DFT results

Calculations on CsAgAu2Se2 [C2/m] with GGA-PBEsol yield a S-wave velocity of the polycrystalline material of 0.982 km/s and a Debye temperature (elastic) of 103.9 K.

With GGA-PBEsol, we obtain for SrSc2S3O [Cmc2_1, no. 36] (under biaxial strain of +1.5% in the (001) plane) a V/N of 19.3 Å³/atom.

Calculations on Hg4Cd3Se2Te5 [R3m] with PET-OMAD-S (machine-learned potential) yield a K_0 of 42 GPa.

With PET-OMat-S (machine-learned potential), we obtain for Ni6CuAgIn4 [I4/mmm, no. 139] a V/N of 14.6 Å³/atom.